Simulation summary

Within r2SCAN, intermetallic Pt₁₂Cu₃Ga (P4/mmm) is found to have a reflectivity (450 nm) of 64 %, a reflectivity (550 nm) of 69 %, a reflectivity (633 nm) of 72 % and a reflectivity (650 nm) of 72 %.
Within r2SCAN, intermetallic Ba₂IrZn (Amm2) is found to have an average interband ε₂ between 800 and 2500 nm of 19.
Sr₂Au₃Al₄Si (strontium gold aluminum silicide) (P4̄m2) was studied in r2SCAN, where its mean atoms-in-molecules (AIM) charge on Sr equals 1.39 e, its mean atoms-in-molecules (AIM) charge on Au equals -2.51 e, its mean atoms-in-molecules (AIM) charge on Al equals 1.54 e and its mean atoms-in-molecules (AIM) charge on Si equals -1.40 e.
Pb(SeH)I (P63mc) was studied in HSE06, where its theoretical direct band gap equals 3.15 eV, its theoretical band gap in the presence of spin-orbit coupling equals 1.73 eV and its theoretical minimum direct band gap with spin-orbit coupling equals 2.53 eV.
C14H17NO (P-1) was studied in r²SCAN+rVV10, where its DOS effective mass md* of the conduction band equals 6.8 mₑ, its conduction-band effective DOS at 300 K equals 4.4e+20 per cm³, its energy separation between the two lowest conduction bands equals 0.12 eV, its effective mass of a hole (m*h) equals 7.9 mₑ, its hole density-of-states effective mass equals 6.3 mₑ and its Nv at 300 K equals 4e+20 per cm³.
Within r²SCAN+rVV10 shifted to the HSE06 gap, C₁₀H₆N₂O₄ (C2/c) is found to have a refractive index in the long-wavelength limit of 1.86, an electronic part of the relative permittivity (εel) of 3.44, a refractive index at 589 nm of 1.94, an optical anisotropy Δn in the long-wavelength limit of 0.395, a birefringence at 589 nm of 0.489 and an Abbe number (νd) of 13.
SiPN₃ (P2₁) was studied in HSE06, where its theoretical electronic band gap equals 5.78 eV.
Nb4V3Rh (P4/mmm) was studied in r2SCAN, where its free-carrier plasma frequency equals 5.01 eV, its √⟨v_F²⟩ equals 4.20 ×10⁵ m/s, its ρλ equals 8.75 ×10⁻¹⁶ Ω m², its minimum unscreened plasma frequency equals 4.01 eV, its maximum plasma energy ħω_p equals 5.44 eV and its product of resistivity and electron mean free path along the most favourable axis equals 7.21 ×10⁻¹⁶ Ω m².
intermetallic MoCoIr₂ (Cmcm) was studied in r2SCAN, where its elastic tensor component C11 equals 595 GPa, its elastic tensor component C12 equals 167 GPa, its elastic tensor component C13 equals 155 GPa, its elastic tensor component C22 equals 500 GPa, its elastic tensor component C23 equals 212 GPa and its elastic tensor component C33 equals 564 GPa.
Within r2SCAN, SrZnBe₂F₈ (strontium zinc beryllium fluoride) (C2/m) is found to have an unsigned quadrupole coupling constant (QCC) of Zn of 15.7 MHz, a highest-frequency Zn NQR line of 4.55 MHz, a zz component of the Be electric-field-gradient tensor in its principal axis system of -0.141 ×10²¹ V/m², an asymmetry parameter η of the Be EFG tensor of 0.12, an unsigned quadrupole coupling constant (QCC) of Be of 0.181 MHz and a highest-frequency Be NQR line of 0.091 MHz.
CaPd4Zn2 (Fmmm) was studied in r2SCAN, where its NN Pd–Zn separation equals 2.50 Å and its NN Ca–Pd separation equals 2.75 Å.
Within r2SCAN, Y3Co2Ni (P4/mmm) is found to have a resistivity–mean free path product along the worst axis of 18.7 ×10⁻¹⁶ Ω m² and a degree of spin polarization of the current of 56 %.
Within r2SCAN, Yb₂Pd(BO₃)₂ (P1̄) is found to have a formation energy per atom of -2.64 eV/atom.
Pd5In3 (Pbam) was studied in r2SCAN, where its elastic tensor component C44 equals 36.9 GPa, its elastic tensor component C55 equals 38.9 GPa and its elastic tensor component C66 equals 20.1 GPa.
Within r²SCAN+rVV10, C₈H₁₆N₂O₁₂Se₂V₂ (P1̄) is found to have a magnetic moment of 0.00 Bohr magnetons per atom.
Within r²SCAN+U+rVV10, Cs₂YMn₃Cl₁₂ (cesium yttrium manganese chloride) (R3̄m) is found to have a formation energy per atom of -1.90 eV/atom.